Computed values

Crystal & Symmetry & System & Theory & Remark & Result \\
\hline
supported Ru_2 cluster on θ-TaN(0001) terminated by a complete NH layer at the next N positions & - & without surface reaction & PBEsol & the same calculation in r2SCAN+rVV10 missed its lab check; rests on an intact structure that is metastable against reacting with the surface; an idealized termination; the flat form isn't level & energy of the heaped or upright form less the flat-lying form -0.46 eV \\
Mo(CH₃C(O)CHC(CH₂)O)(acac)* → Mo(acac)* + CH₃C(O)CHC(CH₂)O* on the Mo(321) surface & - & acac: acetylacetonate & rev-vdW-DF2 & this method puts whole depositions too far uphill & reaction energy (each species adsorbed separately) -0.58 eV \\
antipolar Pbca-ZrO₂ with 12.5% of the host cations replaced by yttrium and 6.25% by molybdenum & - & fully relaxed, single Zr₂₆Y₄Mo₂O₆₄ SQS & HSE06 on r2SCAN+rVV10 geometries & not checked against measurements & energy relative to the polar Pca21 phase 6.3 meV per formula unit \\
Pt (111), bare & - & MoCl5 adsorbed on a full inhibitor layer of acetic acid (bound by AcOH → C2H3O2* + ½ H2; 7.2 per nm²), less one molecule per cell,, 1.67 nm² supercell & transition-state theory on optB88-vdW//r2SCAN+rVV10 & not checked against measurements; each molecule is taken to wait as the bound ion; the adsorbed precursor is ionized, so this holds only at about one per cell; with estimated vibrations & Arrhenius activation energy of molecular desorption (400 °C) 1.32 eV; log10 of the rate constant of molecular desorption in s⁻¹ (250 °C) 4.1; log10 of the rate constant of molecular desorption in s⁻¹ (400 °C) 7.0; log10 of the rate constant of molecular desorption in s⁻¹ (550 °C) 8.8 \\
W (110), bare & - & reaction HfCp(NMe2)3 → Hf(C5H5)(NMe2)2* + NMe2* (HfCp(NMe2)3 = (cyclopentadienyl)tris(dimethylamido)hafnium) at a full inhibitor layer of trimethylamine (bound by NMe3 → C3H8N* + ½ H2; 3.4 per nm²), 1.48 nm² supercell & rev-vdW-DF2//r2SCAN+rVV10 & not checked against measurements; from a constrained structure, not a true saddle & transition-state energy (relative to the separated reactants) 3.41 eV; activation barrier (from the adsorbed state) 4.03 eV; shift of the transition-state energy by the inhibitor (inhibited less uninhibited surface, each at its best site) 5.79 eV \\
gas-phase reaction RuCp(allyl)(CO) → RuCp(allyl) + CO & - & - & ωB97M-V//PBE0-D3(BJ) & this method missed its lab check & bond dissociation enthalpy at 298 K 189.3 kJ/mol; Gibbs energy of reaction at 298 K and 1 bar 141 kJ/mol; Gibbs energy of reaction at 500 K and 1 bar 108 kJ/mol; Gibbs energy of reaction at 700 K and 1 bar 75 kJ/mol \\
copper & Fm3̄m & cleavage fracture along a (111) sheet of He_i defects, Γ_He = 4.52 nm⁻² (1 per 4 primitive 2D cells), cell charge q = 0, cleaved between atomic planes spaced by 2.06 Å & r2SCAN & the guests' form in the crystal is probably only metastable & rigid separation energy (at a rigid opening of 0.25 Å) 0.101 J/m²; rigid separation energy (at a rigid opening of 0.45 Å) 0.255 J/m²; rigid separation energy (at a rigid opening of 0.58 Å) 0.365 J/m²; rigid separation energy (at a rigid opening of 0.65 Å) 0.424 J/m²; rigid separation energy (at a rigid opening of 0.9 Å) 0.626 J/m²; rigid separation energy (at a rigid opening of 1.4 Å) 0.955 J/m² \\
single Cl-for-O substitution in an amorphous oxide with cation composition In:Ga:Zn = 3:1:1 & - & O site, first coordination shell in the undefected structure: 3 In at 2.06, 2.06, 2.17 Å & HSE06 & a learned potential made the glass; not checked against measurements; one site in one model & reaction energy of filling the O vacancy (negative if favourable) (from ½Cl2, charge 0 when empty and +1 when filled, Fermi level at the conduction band minimum) -1.60 eV; reaction energy of filling the O vacancy (negative if favourable) (from ½Cl2, charge +2 when empty and +1 when filled, Fermi level at the conduction band minimum) -2.15 eV \\
IGZO & P2/m & Zn-on-Ga antisite adjacent to a N-on-O substitution, Ga and Zn ordered in rows, charge +3, spin 1/2, on the O site with 1 Ga and 3 In at a mean 2.15 Å, about C1 symmetry, nucleus: O with 1 N at 1.35 Å and 3 Zn at 2.07 to 2.19 Å, 1.35 Å from the atom with the most spin & HSE06 & - & isotropic ¹⁷O hyperfine coupling a -14.0 MHz; axial ¹⁷O hyperfine coupling b (A∥ = a + 2b) -22.6 MHz; quadrupole coupling eQVzz/h of ¹⁷O -11.5 MHz; field-gradient asymmetry η 0.22; net spin on the atom (in its Voronoi cell) 0.116 electrons; net s spin on the atom (in its PAW sphere) 0.002 electrons \\
gas-phase reaction La(OtBu)3 + NH3 → La(NH2)(OtBu)2 + tBuOH & - & - & PBE0-D3(BJ) & not checked against measurements & reaction enthalpy at 298 K 90.0 kJ/mol; reaction entropy at 298 K and 1 bar 50 J/(mol K) \\
decomposition TiF₂* → TiF* + F* over Al-terminated γ-TiAl(110) & - & - & optB88-vdW//rev-vdW-DF2 & the same calculation in rev-vdW-DF2 missed its lab check & activation barrier from the adsorbed reactant 1.13 eV \\
the reaction MoF5* + SiI3* → MoF4* + SiFI3* on Si-terminated Mo3Si(110) & - & - & optB88-vdW//rev-vdW-DF2 & the same calculation in rev-vdW-DF2 missed its lab check & activation barrier from the separately adsorbed reactants 1.23 eV \\
Ir₂ZnB₂ & I4/mmm & r2SCAN-relaxed structure & r2SCAN with spin–orbit coupling & - & product ρλ of resistivity and mean free path (constant mean free path, along a) 32.7 ×10⁻¹⁶ Ω m²; product ρλ of resistivity and mean free path (constant mean free path, along c) 157 ×10⁻¹⁶ Ω m²; product ρλ of resistivity and mean free path (constant mean free path, from the conductivity's mean over directions) 44.4 ×10⁻¹⁶ Ω m² \\
quartz (silica) & P3₂21 & native Si interstitial, energetically preferred configuration in each charge state & HSE06 & a doubtful state; the supercell may bias an open shell's anisotropy; depends on the cell's size; not checked against measurements & transition level above the valence band top at a hydrostatic volume change of -1.5% (+2/+1) 3.869 eV; transition level above the valence band top at a hydrostatic volume change of +1.5% (+2/+1) 3.784 eV; transition level above the valence band top at -2% biaxial strain in the (001) plane (+2/+1) 3.933 eV; transition level above the valence band top at -1% strain under uniaxial stress along [100] in the most favourable orientation (+2/+1) 3.833 eV; transition level above the valence band top at +1% strain under uniaxial stress along [100] in the most favourable orientation (+2/+1) 3.821 eV \\
polar orthorhombic HfO₂ (space group 29) with cation-site Y at 6.25% and compensating O vacancies on 1.56% of the O sublattice & - & film orientation (001), biaxial strain +2%, alloy model: one Hf₃₀Y₂O₆₃ SQS, domain state: single, tensor axes: 1 = long axis, 3 = P direction from the fluorite reference & LDA & not checked against measurements & elastic constant C11 317 GPa; elastic constant C22 376 GPa; elastic constant C33 354 GPa; elastic constant C23 117 GPa; elastic constant C13 100 GPa; elastic constant C12 109 GPa \\
clean Y₂O₃(111) surface of the bixbyite phase & - & reaction YCl3* + PMe3(g) → YCl3(PMe3)* at a top Y atom (originally bonded to 5 O), 1.94 nm² surface cell & r2SCAN+rVV10 & not checked against measurements; a state may be metastable & reaction energy of the ligand's uptake -0.93 eV \\